First-principles data

compound; space group; case; functional; remark; result
CuC2N3; Cmcm; iridium substitutional on copper (Ir(Cu)), x_Ir = 16.7%; rVV10; -; "net spin magnetization integrated over the cell 1.99 μB; largest single-site spin moment (m_max) 0.834 μB"
Fe6PdNi5 intermetallic; Cmmm; neutral iron vacancy (V(Fe)) (next to 4 Fe, 6 Ni and 2 Pd), 36-site supercell; DFT-PBEsol; doubtful; net spin magnetization integrated over the cell 55.22 μB
Co4B6O13; I-43m; Cu substituting for Co, 1 in 8; r²SCAN+rVV10; not the ground state; "net spin magnetization integrated over the cell 22 μB; largest single-site spin moment (m_max) 2.615 μB"
In2CrAlO6; R3; Hg substituting for Al, 1 in 4; DFT-r2SCAN; -; "net spin magnetization integrated over the cell 11 μB; largest single-site spin moment (m_max) 2.584 μB"
Li6CuB4O10; P1; neutral O vacancy (site 8 of 10), 42-atom cell; DFT-PBEsol; -; "net spin magnetization integrated over the cell 2 μB; largest single-site spin moment (m_max) 0.602 μB"
ramsdellite-type TiO2; -; copper substitutional on titanium (Cu(Ti)), site fraction 1/8; DFT-r2SCAN; -; "net spin magnetization integrated over the cell 1 μB; largest single-site spin moment (m_max) 0.453 μB"
Ta2VO6; P42/mnm; Mg substituting for Ta, 1 in 8; DFT (LDA); not the ground state; "net spin magnetization integrated over the cell 9 μB; largest single-site spin moment (m_max) 1.903 μB"
lithium platinum hydride (Li2PtH6); Fm-3m; indium substitutional on platinum (In(Pt)), site fraction 1/8; DFT-PBEsol; -; "net spin magnetization integrated over the cell 1 μB; largest single-site spin moment (m_max) 0.105 μB"
Sb2S3; P-1; silicon substitutional on antimony (Si(Sb)) (site 3 of 4), site fraction 1/16; rVV10; -; "net spin magnetization integrated over the cell 1 μB; largest single-site spin moment (m_max) 0.222 μB"
Gd2Ge2O7; C2/m; neutral germanium vacancy (V(Ge)), 33-site supercell; DFT-PBEsol; doubtful; net spin magnetization integrated over the cell 46 μB
cubic Mo4GaS8; -; selenium substitutional on sulfur (Se(S)) (3-fold site), x_Se = 12.5%; DFT-HSE06; -; "net spin magnetization integrated over the cell 0.999 μB; largest single-site spin moment (m_max) 0.251 μB"
scheelite-type ScVO4; I41/a; Li substituting for V, 1 in 10; DFT-PBEsol; -; "net spin magnetization integrated over the cell 4 μB; largest single-site spin moment (m_max) 0.617 μB"
antifluorite Mg2C; -; yttrium substitutional on magnesium (Y(Mg)), site fraction 1/32; DFT-PBEsol; doubtful: the moment doesn't fit the electron count, so bands are partly filled on this k-mesh; "net spin magnetization integrated over the cell 0.763 μB; largest single-site spin moment (m_max) 0.020 μB"
CsH2SI; P21/m; Se substituting for I, 1 in 6; DFT-r2SCAN; -; "net spin magnetization integrated over the cell 1 μB; largest single-site spin moment (m_max) 0.510 μB"
Np4SO3; Pm-3m; selenium substitutional on sulfur (Se(S)), site fraction 1/4; DFT-r2SCAN; -; "net spin magnetization integrated over the cell 62.83 μB; largest single-site spin moment (m_max) 3.897 μB"
MgCo intermetallic; Fd-3m; neutral magnesium vacancy (V(Mg)), 24-site supercell; DFT-r2SCAN; doubtful; net spin magnetization integrated over the cell 20.23 μB
ZnTe; F-43m; As substituting for Zn, 1 in 27; DFT (LDA); doubtful; "net spin magnetization integrated over the cell 0.428 μB; largest single-site spin moment (m_max) 0.087 μB"
sodium actinium iron hydride (NaAcFeH6); P3m1; neutral hydrogen vacancy (V(H)) (site 1 of 2), 27-site supercell; rSCAN; -; "net spin magnetization integrated over the cell 0.999 μB; largest single-site spin moment (m_max) 0.614 μB"
ordered Mg0.5Cd0.5S0.5Se0.5; P3m1; arsenic substitutional on sulfur (As(S)) (site 3 of 3), site fraction 1/9; r²SCAN+D3(BJ)-ATM; -; "net spin magnetization integrated over the cell 1 μB; largest single-site spin moment (m_max) 0.378 μB"
alpha-Si3N4; P31c; Mg substituting for Si (site 1 of 2), 1 in 12; optPBE-vdW; doubtful: the moment doesn't fit the electron count, so bands are partly filled on this k-mesh; "net spin magnetization integrated over the cell 1.5 μB; largest single-site spin moment (m_max) 0.291 μB"
Mg3Sc2SiO8; Cm; bismuth substitutional on magnesium (Bi(Mg)) (site 1 of 3), site fraction 1/6; DFT-PBEsol; -; "net spin magnetization integrated over the cell 1 μB; largest single-site spin moment (m_max) 0.104 μB"
BiTaO4; P-1; Ru substituting for Bi (site 2 of 2), 1 in 4; TASK; -; "net spin magnetization integrated over the cell 3 μB; largest single-site spin moment (m_max) 2.397 μB"
FeSi-type RuGe; -; zirconium substitutional on ruthenium (Zr(Ru)), site fraction 1/16; LAK; doubtful; "net spin magnetization integrated over the cell 0.117 μB; largest single-site spin moment (m_max) 0.078 μB"
Na5CuO2Te; P4/mmm; arsenic substitutional on tellurium (As(Te)), site fraction 1/4; r²SCAN+D3(BJ); -; "net spin magnetization integrated over the cell 1 μB; largest single-site spin moment (m_max) 0.505 μB"